Computed values

Zn<sub>6</sub>S<sub>3</sub>Se<sub>2</sub>Te (R3m) / Stillinger-Weber (force field) / volume per atom: 22.5 A^3/atom
ordered WAl<sub>0.5</sub>In<sub>0.5</sub>S<sub>4</sub> (Cm) / r2SCAN-L / electron band mass: 0.90 m_0
CGa<sub>4</sub>Cl<sub>6</sub>O (R3m), under 1 GPa / evGW0@PBEsol / computed energy band gap: 4.69 eV
wurtz-stannite ZnCu<sub>2</sub>SiS<sub>4</sub>, -0.75% axial strain in the [001] direction / r2SCAN / strong-absorption onset (α = 10 μm⁻¹): 3.218 eV / R(589 nm): 23.47 % / index of refraction at 589 nm: 2.879 / extinction coefficient κ (λ = 589 nm): 0.044 / index of refraction at 193 nm: 2.540 / extinction coefficient κ (λ = 193 nm): 1.542
Ga<sub>3</sub>N<sub>2</sub>As (R3) / r2SCAN / E<sub>form</sub>: -0.29 eV atom⁻¹
PtSnS<sub>4</sub> (Imma) / SCAN / m<sub>h</sub>* (harmonic average over directions): 0.658 m_0
Ni<sub>4</sub>PtFeMn<sub>4</sub> (P4mm) / AM05 (remark: doubtful: it includes the strain energy of another functional's geometry) / E<sub>form</sub>: 0.06 eV atom⁻¹
AgIn<sub>2</sub>Au<sub>6</sub> (C2/m) / BEEF-vdW / E<sub>form</sub>: -0.09 eV atom⁻¹
CoAg<sub>4</sub> (Ibam) / r2SCAN / N(E) within ~0.2 eV of E<sub>F</sub>: 0.619 states/eV per atom / spin polarisation near the Fermi level: -54.56 % / maximum local spin moment: 1.915 Bohr magnetons
GeSi11 (P31m) / PBEsol (remark: doubtful: the gap is so narrow that the bands may be inverted) / m<sub>h</sub>* (harmonic average over directions): 0.251 m_0
In4Hf2GeO12 (P1), on the lattice of In4Hf2SnO12 / HSE06 / computed smallest direct gap: 3.741 eV
BiFe<sub>2</sub>CaO<sub>6</sub> (R3), magnetic moments reversed on every other (0001) plane / r2SCAN / N(E) within ~0.2 eV of E<sub>F</sub>: 0.263 states/eV per atom / spin polarisation near the Fermi level: -93.19 % / maximum local spin moment: 3.923 Bohr magnetons / relative energy vs. the run started from ferromagnetic order: 10.87 meV per Fe atom
C<sub>14</sub>H<sub>12</sub>N<sub>2</sub>S<sub>4</sub> (P-1) / HSE06+D3(BJ) / computed energy band gap: 1.60 eV
In<sub>6</sub>NiCoPd<sub>4</sub> (I4/mmm) / HSE06 / N(E) within ~0.4 eV of E<sub>F</sub>: 0.237 states/eV per atom / spin polarisation near the Fermi level: -3.37 % / maximum local spin moment: 1.912 Bohr magnetons
Mn2B (I4/mcm), +3% biaxial strain in the (001) plane / r2SCAN / unit-cell edge length a: 5.173 Å / unit-cell parameter c: 3.984 Å / mass density: 7.520 g/cm³ / mean nearest-neighbor separation: 2.125 Å / smallest first-neighbour distance of manganese: 2.192 Å / longest center-to-vertex distance in the Mn coordination polyhedron: 2.762 Å; vs measured: unstrained Mn2B (CuAl2 type, I4/mcm): density = 7.2 g/cm³ (directly measured, not X-ray, direct density measurement); unstrained Mn2B (tetragonal, I4/mcm): a = 5.149, c = 4.209 Å
Mg3Zn3S4Se2 (P3m1), -1% uniaxial strain along [1-100] / r2SCAN / electron band mass: 0.21 m_0
SrB<sub>2</sub>F<sub>8</sub> (P-3m1) / HSE06 / computed smallest direct gap: 10.39 eV
Pb2AlNbO6 (Fm-3m) / PBEsol / volume per atom: 12.0 A^3/atom
Zr<sub>2</sub>SOH<sub>2</sub>Br<sub>2</sub> (Pm), [100]–[010] shear strain: +3.6% / r2SCAN+rVV10 / strong-absorption onset (α = 10 μm⁻¹): 2.964 eV / R(589 nm): 21.71 % / index of refraction at 589 nm: 2.745 / extinction coefficient κ (λ = 589 nm): 0.000 / index of refraction at 193 nm: 2.131 / extinction coefficient κ (λ = 193 nm): 1.767
ZnCsP (P-6m2) / r2SCAN+D3(BJ) (remark: doubtful) / electron band mass: 0.37 m_0
brookite TiO2 (Pbca), +2.25% shear strain between [010] and [001] / CHGNet 0.3.0 (machine-learned potential) / total energy per atom referenced to zero strain: 0.832 meV atom⁻¹ / shearing stress: 1.161 GPa
AlNaSe<sub>2</sub> (I-42d) / mBEEF (remark: doubtful: it relaxed to a cell whose proportions differ from the given one's by over 8%) / m<sub>h</sub>* (harmonic average over directions): 0.730 m_0
IrNa<sub>2</sub>F<sub>6</sub> (P-31m), under 5 GPa / r2SCAN / change in cell volume: -7.755 %
Ga<sub>7</sub>As<sub>4</sub>Sb<sub>3</sub> (R3), at the lattice parameters of In<sub>7</sub>As<sub>4</sub>Sb<sub>3</sub> / PBEsol / incompressibility: 18 GPa